{"formula": "Ba2BiSbO6", "sg": "R-3", "case": "+2% biaxial strain in the (0001) plane", "xc": "DFT (PBEsol)", "strain energy per atom [meV per atom]": 8.445, "mean biaxial stress (tension positive) [GPa]": 4.299}
{"formula": "RuAl2", "sg": "I4/mmm", "case": "-2.25% uniaxial strain along [110], other dimensions held", "xc": "DFT (PBEsol)", "strain energy per atom [meV per atom]": 8.113, "uniaxial stress (tension positive) [GPa]": -8.683}
{"formula": "FeSi-type RuSi", "sg": "P213", "case": "+1.5% biaxial strain in the (001) plane", "xc": "SevenNet-0 (machine-learned potential)", "strain energy per atom [meV per atom]": 2.746, "mean biaxial stress (tension positive) [GPa]": 2.273}
{"formula": "GaAlN2", "sg": "R3m", "case": "+3.6% biaxial strain in the (0001) plane, other dimensions held", "xc": "DFT (r2SCAN)", "strain energy per atom [meV per atom]": 42.23, "mean biaxial stress (tension positive) [GPa]": 16.11}
{"formula": "Rb2PdOSe", "sg": "Imm2", "case": "+5.4% shear strain between [010] and [001]", "xc": "DFT (r2SCAN)", "strain energy per atom [meV per atom]": 1.337, "shear component of the stress tensor [GPa]": 0.327}
{"formula": "K4H2ClBr", "sg": "P2/m", "case": "+3% biaxial strain in the (001) plane", "xc": "PET-OMat-S (machine-learned potential)", "strain energy per atom [meV per atom]": 3.979, "mean biaxial stress (tension positive) [GPa]": 0.707}
{"formula": "As4S3O", "sg": "P1", "case": "-1.5% biaxial strain in the (001) plane", "xc": "DFT-LDA", "strain energy per atom [meV per atom]": 3.027, "mean biaxial stress (tension positive) [GPa]": -1.660}
{"formula": "Fr2AsCl5", "sg": "I4mm", "case": "+0.75% biaxial strain in the (001) plane", "xc": "DFT (r2SCAN)", "strain energy per atom [meV per atom]": 0.174, "mean biaxial stress (tension positive) [GPa]": 0.101}
{"formula": "2H-SnS2", "sg": "P-3m1", "case": "-3% uniaxial strain along [1-100]", "xc": "r2SCAN+D3(BJ)", "strain energy per atom [meV per atom]": 8.519, "uniaxial stress (tension positive) [GPa]": -3.941}
{"formula": "In2GaN3 (indium gallium nitride)", "sg": "P-3m1", "case": "+0.75% uniaxial strain along [0001]", "xc": "DFT (r2SCAN)", "strain energy per atom [meV per atom]": 0.701, "uniaxial stress (tension positive) [GPa]": 2.812}
{"formula": "Sr2SSe", "sg": "P4/mmm", "case": "-2.25% biaxial strain in the (110) plane, other dimensions held", "xc": "DFT (r2SCAN)", "strain energy per atom [meV per atom]": 13.45, "mean biaxial stress (tension positive) [GPa]": -3.357}
{"formula": "IrPS", "sg": "P213", "case": "+3.6% uniaxial strain along [001], other dimensions held", "xc": "MS0", "strain energy per atom [meV per atom]": 26.45, "uniaxial stress (tension positive) [GPa]": 15.26}
{"formula": "NaIn2GaI4 (sodium indium gallium iodide)", "sg": "P2/m", "case": "+0.75% uniaxial strain along [001]", "xc": "TM", "remark": "doubtful: the differences between the cells may be largely numerical noise or rounding", "strain energy per atom [meV per atom]": 0.100, "uniaxial stress (tension positive) [GPa]": 0.110}
{"formula": "Ge3N4", "sg": "P31c", "case": "+3.6% biaxial strain in the (11-20) plane, other dimensions held", "xc": "DFT (r2SCAN)", "strain energy per atom [meV per atom]": 41.77, "mean biaxial stress (tension positive) [GPa]": 14.00}
{"formula": "B1 CsF", "case": "+0.8% uniaxial strain along [001]", "xc": "DFT (PBEsol)", "strain energy per atom [meV per atom]": 0.073, "uniaxial stress (tension positive) [GPa]": 0.328}
{"formula": "InAl4P5", "sg": "R3m", "case": "+1% biaxial strain in the (0001) plane", "xc": "PET-OMAD-S (machine-learned potential)", "strain energy per atom [meV per atom]": 2.198, "mean biaxial stress (tension positive) [GPa]": 1.613}
{"formula": "ordered Cd0.5Zn0.5Te", "sg": "Pmm2", "case": "+2% biaxial strain in the (001) plane, other dimensions held", "xc": "DFT (r2SCAN)", "strain energy per atom [meV per atom]": 7.267, "mean biaxial stress (tension positive) [GPa]": 1.752}
{"formula": "open-framework Si (Si24)", "sg": "Cmcm", "case": "-0.8% uniaxial strain along [010]", "xc": "DFT-LDA", "strain energy per atom [meV per atom]": 0.770, "uniaxial stress (tension positive) [GPa]": -1.456}
{"formula": "Ga5PAsSb3", "sg": "R3m", "case": "+1% uniaxial strain along [11-20]", "xc": "PBE0", "strain energy per atom [meV per atom]": 0.913, "uniaxial stress (tension positive) [GPa]": 1.098}
{"formula": "Be3ZnSe4 (beryllium zinc selenide)", "sg": "P-43m", "case": "+1% biaxial strain in the (110) plane", "xc": "PET-MAD-S 1.6 (machine-learned potential)", "strain energy per atom [meV per atom]": 1.876, "mean biaxial stress (tension positive) [GPa]": 1.592}
{"formula": "ScInSe2 (scandium indium selenide)", "sg": "P63/mmc", "case": "+2% biaxial strain in the (0001) plane", "xc": "r2SCAN-L", "strain energy per atom [meV per atom]": 4.312, "mean biaxial stress (tension positive) [GPa]": 1.757}
{"formula": "AlN (aluminum nitride)", "sg": "F-43m", "case": "-0.75% uniaxial strain along [111]", "xc": "SOGGA", "strain energy per atom [meV per atom]": 0.794, "uniaxial stress (tension positive) [GPa]": -3.111}
{"formula": "theta-Al2O3", "case": "+2% biaxial strain in the (001) plane, other dimensions held", "xc": "DFT (PBEsol)", "strain energy per atom [meV per atom]": 10.25, "mean biaxial stress (tension positive) [GPa]": 8.432}
{"formula": "LaLuNb2O8 (lanthanum lutetium niobium oxide)", "sg": "Cm", "case": "+1% biaxial strain in the (001) plane", "xc": "PET-MAD-S 1.6 (machine-learned potential)", "strain energy per atom [meV per atom]": 2.028, "mean biaxial stress (tension positive) [GPa]": 2.365}